When a neutral Ta atom interacting with a neutral Hg atom in vacuum (lowest electronic state found, spin-unrestricted) is calculated with scalar-relativistic r2SCAN, the expectation value of S² (2.8 Å apart) is 3.80.